Calculated properties

Within MACE-MPA-0 (machine-learned potential), Si on the Ga site in tetragonal ordered Ga$_{0.5}$Al$_{0.5}$P (space group P-4m2) (1/8 substitution) is found to have a substitution energy of 0.87 eV.
Ge substituting for Si in ZnSiSb2 (space group R3m) (1 in 13) was studied in PET-MAD-S 1.6 (machine-learned potential), where its substitution energy equals -0.23 eV.